DFT results

Compound; System; Method; Remark; Result
TaCl₅ + CH₃OH → Ta(CH₃O)Cl₄ + HCl (gas-phase protonolysis); -; transition-state theory with Eckart tunneling on PBE0-D3(BJ)//ωB97X-D3(BJ); "the same calculation in ωB97M-V missed its lab check on rates; overstated, as the saddle lies below the reactants"; "log10 rate constant (cm3 molecule-1 s-1, 100 °C, high-P limit) -12.8; log10 rate constant (cm3 molecule-1 s-1, 200 °C, high-P limit) -13.0; log10 rate constant (cm3 molecule-1 s-1, 300 °C, high-P limit) -13.1; log10 rate constant (cm3 molecule-1 s-1, 400 °C, high-P limit) -13.1"
gas-phase reaction Si(CH3)3(NHSi(CH3)3) + C6H5OH → Si(CH3)3(OC6H5) + Si(CH3)3(NH2); "second reactant: a molecular model of a phenolic hydroxyl; surface modeled: an oxidised carbon mask, or a resist"; transition-state theory with Eckart tunneling on PBE0-D3(BJ)//ωB97X-D3(BJ); "not checked against measurements; part of the path wasn't followed, so the barrier may be higher"; "log10 rate constant (cm3 molecule-1 s-1, 100 °C, high-P limit) -27.2; log10 rate constant (cm3 molecule-1 s-1, 200 °C, high-P limit) -25.0; log10 rate constant (cm3 molecule-1 s-1, 300 °C, high-P limit) -23.5; log10 rate constant (cm3 molecule-1 s-1, 400 °C, high-P limit) -22.5"
gas-phase reaction of NiCl₂ with H₂O giving the oxidative-addition product NiH(OH)Cl₂; -; transition-state theory with Eckart tunneling on ωB97M-V//ωB97X-D3(BJ); "this method missed its lab check on rates; needs a change of spin, so may be far slower; may be far slower at low pressure; a path in another spin may be far faster"; "base-10 logarithm of the bimolecular rate constant in cm³ molecule⁻¹ s⁻¹ for the triplet path at 100 °C in the high-pressure limit -55.4; base-10 logarithm of the bimolecular rate constant in cm³ molecule⁻¹ s⁻¹ for the triplet path at 200 °C in the high-pressure limit -46.0; base-10 logarithm of the bimolecular rate constant in cm³ molecule⁻¹ s⁻¹ for the triplet path at 300 °C in the high-pressure limit -39.9; base-10 logarithm of the bimolecular rate constant in cm³ molecule⁻¹ s⁻¹ for the triplet path at 400 °C in the high-pressure limit -35.5"
metathesis reaction SiCl(CH₃)₃ + AlH₃ → SiH(CH₃)₃ + AlH₂Cl in the gas phase; -; transition-state theory with Eckart tunneling on r2SCAN-D4//ωB97X-D3(BJ); not checked against measurements; "log10 rate constant (cm3 molecule-1 s-1, 100 °C, high-P limit) -13.8; log10 rate constant (cm3 molecule-1 s-1, 200 °C, high-P limit) -13.8; log10 rate constant (cm3 molecule-1 s-1, 300 °C, high-P limit) -13.8; log10 rate constant (cm3 molecule-1 s-1, 400 °C, high-P limit) -13.7"
homogeneous gas reaction IrCl(CO)₃ + H → Ir(CO)₃ + HCl (abstraction by H); -; transition-state theory with Eckart tunneling on r2SCAN-D4//ωB97X-D3(BJ); "not checked against measurements; overstated, as the saddle lies below the reactants; strong spin-orbit coupling is left out"; "log10 rate constant (cm3 molecule-1 s-1, 100 °C, high-P limit) -8.7; log10 rate constant (cm3 molecule-1 s-1, 200 °C, high-P limit) -8.6; log10 rate constant (cm3 molecule-1 s-1, 300 °C, high-P limit) -8.6; log10 rate constant (cm3 molecule-1 s-1, 400 °C, high-P limit) -8.5"
gas-phase addition pathway from Ta((CH₃)₃CN)(N(CH₃)₂)3 + CH₃OH to Ta((CH₃)₃CNH)(N(CH₃)₂)3(CH₃O); -; transition-state theory with Eckart tunneling on ωB97M-V//ωB97X-D3(BJ); "not checked against measurements; may be far slower at low pressure"; "log10 rate constant (cm3 molecule-1 s-1, 100 °C, high-P limit) -15.3; log10 rate constant (cm3 molecule-1 s-1, 200 °C, high-P limit) -15.1; log10 rate constant (cm3 molecule-1 s-1, 300 °C, high-P limit) -15.0; log10 rate constant (cm3 molecule-1 s-1, 400 °C, high-P limit) -14.9"
the gas-phase protolysis Pt(MeCp)(CH3)3 + HCOOH → Pt(HCOO)(CH3)3 + MeCpH; MeCpH: 1-methylcyclopentadiene; transition-state theory with Eckart tunneling on PW6B95-D3(BJ)//ωB97X-D3(BJ); the same calculation in ωB97M-V missed its lab check on rates; "log10 rate constant (cm3 molecule-1 s-1, 100 °C, high-P limit) -26.1; log10 rate constant (cm3 molecule-1 s-1, 200 °C, high-P limit) -24.0; log10 rate constant (cm3 molecule-1 s-1, 300 °C, high-P limit) -22.5; log10 rate constant (cm3 molecule-1 s-1, 400 °C, high-P limit) -21.4"
metathesis reaction WF₆ + AlI₃ → WF₅I + AlFI₂ in the gas phase; -; transition-state theory with Eckart tunneling on PBE0-D3(BJ)//ωB97X-D3(BJ) (ωB97X-V for some structures); "not checked against measurements; part of the path wasn't followed, so the barrier may be higher"; "log10 rate constant (cm3 molecule-1 s-1, 100 °C, high-P limit) -18.2; log10 rate constant (cm3 molecule-1 s-1, 200 °C, high-P limit) -17.4; log10 rate constant (cm3 molecule-1 s-1, 300 °C, high-P limit) -16.9; log10 rate constant (cm3 molecule-1 s-1, 400 °C, high-P limit) -16.5"
gas-phase reaction WCl5 + Si(OCH3)(OSiH3)3 → W(CH3O)Cl4 + SiCl(OSiH3)3; "second reactant: a molecular model of a methoxy group; surface modeled: silica"; transition-state theory with Eckart tunneling on r2SCAN-D4//ωB97X-D3(BJ); "not checked against measurements; strong spin-orbit coupling is left out"; "log10 rate constant (cm3 molecule-1 s-1, 100 °C, high-P limit) -22.2; log10 rate constant (cm3 molecule-1 s-1, 200 °C, high-P limit) -21.2; log10 rate constant (cm3 molecule-1 s-1, 300 °C, high-P limit) -20.5; log10 rate constant (cm3 molecule-1 s-1, 400 °C, high-P limit) -20.0"
gas-phase reaction TiCl4 + Si(CH3)(OSiH3)3 → Ti(CH3)Cl3 + SiCl(OSiH3)3; "second reactant: a molecular model of a methyl; surface modeled: a low-k organosilicate"; transition-state theory with Eckart tunneling on PW6B95-D3(BJ)//ωB97X-D3(BJ); "not checked against measurements; another of the model's groups binds in the highest saddle, which may lie too low"; "log10 rate constant (cm3 molecule-1 s-1, 100 °C, high-P limit) -37.7; log10 rate constant (cm3 molecule-1 s-1, 200 °C, high-P limit) -33.3; log10 rate constant (cm3 molecule-1 s-1, 300 °C, high-P limit) -30.3; log10 rate constant (cm3 molecule-1 s-1, 400 °C, high-P limit) -28.2"
SiH₂I₂ + CH₃OH → SiH₂IOCH₃ + HI (gas-phase protonolysis); -; transition-state theory with Eckart tunneling on PW6B95-D3(BJ)//ωB97X-D3(BJ); "the same calculation in ωB97M-V missed its lab check on rates; a lower saddle may exist"; "log10 rate constant (cm3 molecule-1 s-1, 100 °C, high-P limit) -21.6; log10 rate constant (cm3 molecule-1 s-1, 200 °C, high-P limit) -20.1; log10 rate constant (cm3 molecule-1 s-1, 300 °C, high-P limit) -19.1; log10 rate constant (cm3 molecule-1 s-1, 400 °C, high-P limit) -18.4"
metathesis reaction ZnCl₂ + SiH₂Cl₂ → ZnHCl + SiHCl₃ in the gas phase; -; transition-state theory with Eckart tunneling on ωB97M-V//ωB97X-D3(BJ); not checked against measurements; "log10 rate constant (cm3 molecule-1 s-1, 100 °C, high-P limit) -26.3; log10 rate constant (cm3 molecule-1 s-1, 200 °C, high-P limit) -23.7; log10 rate constant (cm3 molecule-1 s-1, 300 °C, high-P limit) -22.0; log10 rate constant (cm3 molecule-1 s-1, 400 °C, high-P limit) -20.7"